First-principles data

Within hybrid DFT (HSE06), Al on Si's site with added H near the interface of nitrided SiO2 on the polar faces of 4H-SiC (0.5 Å into 4H-SiC from interface 1, Si face (0001) of 4H-SiC against nitrided SiO₂) (remark: one site in one model; a metastable level; its depth differs with its charge; this method missed its lab check) is found to have a transition level above valence band of 4H-SiC (0/-1) of 2.85 eV.